Calculated properties

HSE gives the (Ge)(O)(Si)Si• center plus Br near the interface between HfO₂/SiO₂ and Si₀.₇₅Ge₀.₂₅(001) epitaxially strained to Si (0.6 Å deep in Si₀.₇₅Ge₀.₂₅, from interface 1 at its top (001) face bordering SiO₂) (remark: one site in one model; the site was built around H, so may be tight; a lower structure may be missing; not checked against measurements) a binding energy (positive if bound) relative to a free Br atom (charge 0 before and after) of 2.93 eV, a binding energy (positive if bound) relative to a free Br atom (Fermi level at the VBM of Si0.75Ge0.25) of 2.66 eV, a binding energy (positive if bound) relative to a free Br atom (Fermi level at mid-gap of Si0.75Ge0.25) of 2.93 eV and a binding energy (positive if bound) relative to a free Br atom (Fermi level at the CBM of Si0.75Ge0.25) of 2.93 eV.